otherwise H-covered Si(001)-2×1, band of the antisymmetric deformation of SiH3 bonded to Ge (mixed with the antisymmetric deformation of SiH3 bonded to Si; 2 modes per cell) at the reacting site after the step Si2H6(g) → SiH3* + SiH3* (at the two atoms of one dimer (bare Si and bare Ge)), 2.4 nm² cell by GGA-PBEsol (remark: not checked against measurements; the product may have lower forms; rough, from few k-points) => in-plane infrared intensity Ix + Iy per cell 54 km/mol
bare Ru(0001), reaction Ru(tmm)(CO)3 → Ru(tmm)(CO)2* + CO* (Ru(tmm)(CO)3 = tricarbonyl(trimethylenemethane)ruthenium) at a full inhibitor layer of ethanethiol (bound by EtSH → C2H5S* + ½ H2; 6.3 per nm²), 1.57 nm² cell, gas at 10 Pa by transition-state theory on optB88-vdW//r²SCAN+rVV10 (remark: not checked against measurements; a higher saddle may lie on the way; a spectator ligand has slipped on or left its metal; an unconfirmed saddle; the inhibitors move aside, over an unknown barrier; with estimated vibrations) => log k (base 10, k in s⁻¹) for the surface reaction from the adsorbed state at 250 °C -13.8
aqueous-phase scission of the silicon–oxygen bond in Si(OH)3-OSi(OSiH3)3 (a molecular model for SiO2) by the F⁻ ion, microsolvated by 3 extra waters, 1 mol/L etchant, associative route by PBE0-D3(BJ)/SMD//B3LYP-D4 (remark: this method missed its lab check) => relative Gibbs energy of the pre-reactive complex (25 °C, separated reactants as zero) 5.4 kJ/mol, ΔG of TS1 for Si-F bond formation at 25 °C with respect to the separate reactants 35.6 kJ/mol, ΔG of the adduct intermediate with respect to the separate reactants at 25 °C 20.6 kJ/mol, Gibbs energy of the Si–O cleavage transition state (TS2) at 25 °C measured from the reactants at infinite separation 45.9 kJ/mol, Gibbs free energy change from the separated reactants to the product complex at 25 °C 26.1 kJ/mol
bond cleavage in SiCl2N(CH3)2* yielding N(CH3)2* and SiCl2* on a hexagonal MoSi2(10-11) surface terminated by Si atoms by RPBE//rev-vdW-DF2 (remark: no saddle was found on the path) => E_max(proposed path) − E(adsorbed reactant) 0.45 eV
alpha-N4Si3, Fe_Si, Wyckoff position 6c, coordinated by 4 N at an average distance of 1.74 Å by DD-RSH-CAM (remark: this method missed its lab check) => lowest stable charge state -2 e
amorphous In-Ga-Zn oxide (In:Ga:Zn = 4:2:3), In atom (bonded to 5 O at 2.07 to 2.30 Å), defect-free, quenched sample 5 by r²SCAN with semicore states (remark: such values missed their lab check, which had only other elements; a learned potential made the glass) => nuclear quadrupole interaction constant C_Q(¹¹⁵In) 335 MHz
the gas-phase dissociation TiCp(NMe2)3 → TiCp(NMe2)2 + NMe2 by B2GP-PLYP-D3(BJ)//ωB97X-D3(BJ) (remark: not checked against measurements) => energy required to break the bond at T = 0 K 3.08 eV
wurtzite AlN (P63mc), Ge on N's site, charge 0, spin 1/2, about C1 symmetry by r²SCAN on HSE06 geometries => total net spin on aluminum atoms 0.25 electrons, total net spin on germanium atoms 0.45 electrons, total net spin on nitrogen atoms 0.30 electrons
Si adatom on the mixed Hf/Si-terminated HfSi(110) surface (FeB structure), ideal, unreconstructed surface by r²SCAN + transition-state theory with r²SCAN vibrations (remark: this method missed its lab check on pure metals' adatoms; another, rearranged cut of this plane is lower; this ideal face wouldn't be stable in equilibrium) => log10 of the in-plane defect diffusivity perpendicular to [001] in cm²/s at 300 °C -14.9
single Cu adatom on bare CoSi2(111), ending in a Si-Co-Si trilayer by r²SCAN+rVV10 (remark: this method missed its lab check on barriers) => surface migration energy by the hopping mechanism, easiest direction 1.174 eV
clean w-ZnO(10-10), etch step HBr(g) → Br (on 1 Zn) + H (on 1 O) (HBr splitting its H-Br bond, starting over Zn and O), computational cell spanning 1.34 nm² in the surface plane by r²SCAN+rVV10 (remark: charges from the smooth valence density) => total Bader charge Q of the gas-derived atoms in the adsorbed-product structure 0.07 e
isolated slab with 8 metal-atom layers built from bulk P42/nmc ZrO2 in the (100) orientation, indices based on a 3.6 × 3.6 × 5.2 Å unit cell, F substituted for 3 O per 37 Å² on each face, 2 F per O removed by r²SCAN+rVV10 (remark: not checked against measurements; it may have no barrier to the lower form; only metastable; the k-mesh can miss a band edge) => ionisation potential referenced to the higher of the two faces' vacuum levels 9.74 eV, IP (surface with the lower vacuum level) 9.62 eV, EEA on the high-vacuum-level side of the film 5.36 eV, EEA on the low-vacuum-level side of the slab 5.23 eV, calculated band gap Eg (counting any surface states) 4.4 eV
one In atom on free-standing graphene with a divacancy, where it lands, in a periodic sheet of 70 atoms by r²SCAN+rVV10 => work function on the side with the atom 4.21 eV
Cu (111), bare, reaction Et2S → C2H5S* + C2H5* (Et2S = diethyl sulfide), cell footprint 0.88 nm², gas pressure set to 10 Pa by transition-state theory on optB88-vdW//r²SCAN+rVV10 (remark: r2SCAN+rVV10 missed its lab check on sticking probabilities; a structure isn't fully relaxed; with estimated vibrations) => log k (base 10, k in s⁻¹) for the surface reaction from the adsorbed state at 250 °C 0.2
monoclinic ordered In0.125Al0.875N (Cm), As_i, alloy with ordered site occupancies by HSE (remark: a lower state may be missing; the guest may have taken a host atom's site; this method missed its lab check) => maximum stable charge state, q_max 5 e
Se–Lu pair (neutral atoms, isolated), lowest-lying state found, central collision (b = 0), energy in the centre-of-mass frame by scalar-relativistic CCSD(T) (remark: not checked against measurements) => minimum approach distance at an energy of 1000 eV 0.669 Å